Computed values

- bulk solid phase of PdCl₂ [Pnnm], etch reaction PdCl2(s) + 2 CO(g) → PdCl2(CO)2(g): rev-vdW-DF2//r2SCAN+rVV10 (remark: only r2SCAN+rVV10 has a lab check's verdict) energy of the overall reaction per atom removed -0.51 eV
- Ti(CH₃)(NH₂)Cl₃* → Ti(NH₂)Cl₃* + CH₃* on N/Ti-terminated TiN(100): optB88-vdW//rev-vdW-DF2 (remark: the same calculation in rev-vdW-DF2 missed its lab check) barrier height from the adsorbed reactant to the transition state 1.04 eV
- hydroxylated monoclinic ZrO2(-111), with 4.5 bridging OH per nm², reaction [C6H6N]* + Ru(tmm)(CO)3 → [C6H6N]Ru(tmm)(CO)2* + CO (Ru(tmm)(CO)3 = tricarbonyl(trimethylenemethane)ruthenium) at a full inhibitor layer of aniline (bound by aniline + OH* → C6H6N* + H2O; 2.3 per nm²), less one molecule per cell,, 1.33 nm² cell: r2SCAN+rVV10 (remark: not checked against measurements; an unconfirmed saddle) ΔETS (vs. separated reactants) 1.06 eV, surface reaction barrier starting from the adsorbed state 2.04 eV
- wurtzite cadmium selenide [#186], Hf_Cd center: DD-RSH-CAM minimum Hf–Se interatomic distance in charge state +2 2.54 Å, off-center distance of the Hf dopant, charge state +2 0.03 Å
- Si (silicon), Ge_Si–Cᵢ pair, charge +1, spin 1/2, about Cs symmetry, nucleus: Si with 4 Si at 2.34 to 2.36 Å, 3.28 Å from the atom with the most spin, mean of 2 alike: PBEsol on HSE06 geometries (remark: sensitive to the k-mesh; rough, as it's sensitive to the k-mesh; the isotropic part lacks core polarization) ²⁹Si isotropic hyperfine coupling constant -10.8 MHz, ²⁹Si anisotropic hyperfine parameter b (with A∥ = a + 2b) -3.21 MHz
- gas-phase reaction SiMe3(NHMe) → SiHMe3 + HN=CH2: CCSD(T)//PBE0-D3(BJ) (remark: not checked against measurements) HTS − H_reactants at 298 K, single step 340.7 kJ mol⁻¹
- Rh (rhodium) [#225], compressed along the [111] axis, cell otherwise free to relax: r2SCAN (remark: run without spin, though a magnetic state lies lower at the highest stress; past the first instability in r2SCAN) compressive Cauchy stress at a compressive strain of 17% 69.6 GPa, compressive Cauchy stress at a compressive strain of 18% 54.0 GPa
- S substituting for Ni at the metastable form of the coincidence interface of Si-terminated NiSi2(111) with O-terminated α-quartz SiO2(0001), solute replacing Ni, d = 0.6 Å from the interface plane, solute density 1/0.88 nm⁻², coincidence cell 7:4, twist 19.1°, ε(SiO₂) = 2.4%, 2.4%: r2SCAN (remark: not checked against measurements; an idealized interface, with no sites tried inside the SiO2; the partner has distorted; the clean interface may be only metastable; the solute relaxes over 1 Å off that site) ΔE_seg from a substitutional site in bulk NiSi₂ (negative = attractive) -3.48 eV
- CHC on RhAl(110) with mixed Al/Rh termination, 1.01 nm² of surface per periodic cell: RPBE//rev-vdW-DF2 (remark: not checked against measurements) adlayer formation energy per adsorbate at 1.0/nm², with gaseous CH₄ and H₂ as reference states 3.76 eV, adlayer formation energy per adsorbate at 2.0/nm², with gaseous CH₄ and H₂ as reference states 3.77 eV, adlayer formation energy per adsorbate at 4.0/nm², with gaseous CH₄ and H₂ as reference states 3.75 eV, adlayer formation energy per adsorbate at 4.9/nm², with gaseous CH₄ and H₂ as reference states 4.00 eV, adlayer formation energy per adsorbate at 5.9/nm², with gaseous CH₄ and H₂ as reference states 4.20 eV, adlayer formation energy per adsorbate at 7.9/nm², with gaseous CH₄ and H₂ as reference states 4.53 eV
- Ni(iPr-amd)2 adsorbed on Al/Ni-terminated NiAl(110) precovered with 8.5 H per nm², 1.64 nm² cell, iPr-amd: N,N'-diisopropylacetamidinate: rev-vdW-DF2 (remark: this method missed its lab check on clean surfaces) ΔE_ads (negative for stable adsorption) -1.10 eV
- HCN_ads on iridium (111): r2SCAN+rVV10//rev-vdW-DF2 (remark: the same calculation in rev-vdW-DF2 missed its lab check) ΔE_ads (negative for stable adsorption) -1.67 eV, formation energy w.r.t. CH₄(g) + NH₃(g) + H₂(g) 1.92 eV
- HCN* → CH* + N* on Si-terminated TiSi(210) (b < c < a): r2SCAN+rVV10//rev-vdW-DF2 (remark: the same calculation in rev-vdW-DF2 missed its lab check) barrier height from the adsorbed reactant to the transition state 0.95 eV, transition-state energy relative to the gas-phase reactant -0.97 eV